DFT results

## amorphous HfO2 with 6.7 OH per nm², surface Hf atom (bonded to 6 O, and to Cl of the adsorbate; 3.2 Å below the adsorbate-free surface's top heavy atom; one of 2 alike) beside reacted WCl6 (split into Cl5W (on Hf and O) and Cl (on Hf)), coverage 0.84 per nm²
HSE06 ΔSCF on r2SCAN+rVV10 geometries results
remark: its lab check passed, but had no case like this; one small patch, and a learned potential made the glass; other products may be lower; less sure for a transition metal in a compound
XPS chemical shift of Hf 4f7/2 from the substrate component: 0.76 eV